Q: What does binary-encounter-Bethe (BEB) theory on G0W0 levels//ωB97X-D3(BJ) give for gaseous SiCl2BrI (name: bromodichloroiodosilane) (remark: not checked against measurements)?
A: The electron-impact ionization rate coefficient (Maxwellian electrons, kT = 2 eV) is 5e-16 m³/s, the electron-impact ionization rate coefficient (Maxwellian electrons, kT = 3 eV) is 4.4e-15 m³/s, the electron-impact ionization rate coefficient (Maxwellian electrons, kT = 5 eV) is 2.9e-14 m³/s and the electron-impact ionization rate coefficient (Maxwellian electrons, kT = 10 eV) is 1.4e-13 m³/s.

Q: What does binary-encounter-Bethe (BEB) theory on G0W0 levels//ωB97X-D3(BJ) give for gaseous BMe2(OAc) (name: (acetato)dimethylborane) (remark: not checked against measurements)?
A: The electron-impact ionization rate coefficient (Maxwellian electrons, kT = 2 eV) is 1.9e-16 m³/s, the electron-impact ionization rate coefficient (Maxwellian electrons, kT = 3 eV) is 2e-15 m³/s, the electron-impact ionization rate coefficient (Maxwellian electrons, kT = 5 eV) is 1.6e-14 m³/s and the electron-impact ionization rate coefficient (Maxwellian electrons, kT = 10 eV) is 9.6e-14 m³/s.

Task: estimate the binary-encounter-Bethe (BEB) theory on G0W0 levels//ωB97X-D3(BJ) result for gaseous Hf(NMe2)2(OH)2 (name: bis(dimethylamido)dihydroxohafnium) (remark: not checked against measurements).
Answer: electron-impact ionization rate coefficient (Maxwellian electrons, kT = 2 eV) 9.8e-16 m³/s, electron-impact ionization rate coefficient (Maxwellian electrons, kT = 3 eV) 6.6e-15 m³/s, electron-impact ionization rate coefficient (Maxwellian electrons, kT = 5 eV) 3.8e-14 m³/s and electron-impact ionization rate coefficient (Maxwellian electrons, kT = 10 eV) 1.9e-13 m³/s

Task: estimate the binary-encounter-Bethe (BEB) theory on G0W0 levels//ωB97X-D3(BJ) result for gaseous SiCl2(SH) (name: dichloro(sulfanyl)silicon) (remark: not checked against measurements).
Answer: electron-impact ionization rate coefficient (Maxwellian electrons, kT = 2 eV) 3.9e-16 m³/s, electron-impact ionization rate coefficient (Maxwellian electrons, kT = 3 eV) 3.2e-15 m³/s, electron-impact ionization rate coefficient (Maxwellian electrons, kT = 5 eV) 2.1e-14 m³/s and electron-impact ionization rate coefficient (Maxwellian electrons, kT = 10 eV) 1.1e-13 m³/s